crystal; system; method; remark; C 1s binding energy (referenced to the vacuum level of the adsorbate-free surface, calibrated to one measured line) [eV]
(101) surface of α-cristobalite SiO₂ with a single-silanol density of 4.9 nm⁻²; "C atom (in C6H18HfN3; bonded to 2 H, N and C; one of 2 alike) of the adsorbed product of the step O-Hf(NEtMe)3* + NH3 → O-Hf(NH2)(NEtMe)2* + HNEtMe (earlier: Hf(NEtMe)4 binds at O-H and loses NEtMe as HNEtMe), surface concentration Γ = 0.61 nm⁻²"; PBEsol ΔSCF on r2SCAN+rVV10 geometries; "its lab check passed, but had no case like this; the product may have lower forms"; 290.66